Computed values

TiAl3-type VPt₃ (-0.75% biaxial strain in the (100) plane) was studied in MEAM (force field), where its strain energy per atom equals 1.827 meV/atom and its mean in-plane normal stress in the tension-positive convention equals -2.732 GPa.
Mg5Cd (space group Amm2) was studied in HSE06 (remark: doubtful), where its N(E) within ~0.2 eV of E_F equals 0.292 states/eV per atom.
rhombohedral USn (space group R3̄m) (+2.4% uniaxial strain along [0001]) was studied in MACE-MPA-0 (machine-learned potential), where its atomic volume equals 24.2 Å3/atom.
Ti5Sn3 (space group P63/mcm) was studied in LDA, where its N(E) within ~0.4 eV of E_F equals 0.967 states/eV per atom.